DFT results

Ti4Pt4SnSi3 (I-42m); DFT-PBEsol (remark: doubtful); average high-frequency dielectric constant: 18.59; average lattice thermal conductivity at 300 K: 19.67 W m⁻¹ K⁻¹; phonon thermal conductivity perpendicular to the c-axis at 300 K: 20.20 W m⁻¹ K⁻¹; c-axis phonon thermal conductivity κph at T = 300 K: 18.63 W m⁻¹ K⁻¹; lattice thermal conductivity (κxx + κyy + κzz)/3 at 300 K with one isotope per element: 20.11 W m⁻¹ K⁻¹; static refractive index n(0) averaged over directions: 4.312
Ga3Al2P4Bi (R3m); DFT (r2SCAN); density: 4.423 g/cm³; mean distance to the closest neighbouring atom: 2.394 angstrom; cell parameter a: 3.976 angstrom; c-axis length: 49.03 angstrom; ⟨d⟩ from the Bi site to its 4 NNs: 2.631 angstrom
monoclinic MgLa2TiO6 (C2/m); DFT-PBEsol; static relative permittivity: 37.1; vs experiment: MgLa2TiO6 (P21/c): static permittivity 29 (ceramic, microwave frequency)
rhombohedral Sc2SeP (R-3m); DFT (LDA); density of states N(E) averaged over approximately EF ± 0.2 eV: 0.373 states/eV per atom; Fermi-surface average of vF: 5.895 10⁵ m/s